Calculated properties

amorphous form of InGaZnO4, O atom (bonded to 1 In, 2 Ga and 1 Zn; 3.07 Å from the defect) at an O vacancy holding one H (charge +1; as H on metal; the missing O was bonded to 1 In, 2 Ga and 1 Zn; nearest metals Zn at 2.0 Å, Ga at 2.2 Å, In at 2.3 Å, Zn at 3.3 Å and Ga at 3.4 Å) | r²SCAN (remark: not checked against measurements; a learned potential made the glass; includes a lasting rearrangement of the glass; without the cell's charged background, about 0.2 eV higher per unit of positive charge; with the core hole its sign may differ) | initial-state O 1s binding-energy shift (relative to its element's mean in the defect-free film): -0.03 eV | initial-state O 1s binding-energy shift (relative to the same atom without the defect): 0.23 eV